We ran r2SCAN+rVV10 on CoC₄N₂H₄Cl₂ (Cmmm) and found that its minimum carbon–hydrogen bond distance d_min is 1.08 Å, its minimum carbon–nitrogen bond distance d_min is 1.34 Å, its minimum cobalt–nitrogen bond distance d_min is 2.11 Å and its minimum cobalt–chlorine bond distance d_min is 2.44 Å.